DFT results

## amorphous SiO2 with 4.1 OH per nm², reaction O-[C3H9Si]* + Ni(dmap)2 → O-Ni(dmap)* + [C3H9Si]dmap (Ni(dmap)2 = bis(1-dimethylamino-2-propoxo)nickel) at a full inhibitor layer of (dimethylamino)trimethylsilane (bound by SiMe3(NMe2) + H* → SiC3H9* + C2H7N; 2.8 per nm²), less one molecule per cell,, 1.45 nm² cell
rev-vdW-DF2//r2SCAN+rVV10 results
remark: not checked against measurements; one patch of a glass that a learned potential made; the slab has a lower form
ΔE‡ relative to the separated reactants: 2.10 eV
transition-state energy relative to the adsorbed state: 2.89 eV
ΔE_rxn (separated reactants → separated products): 1.69 eV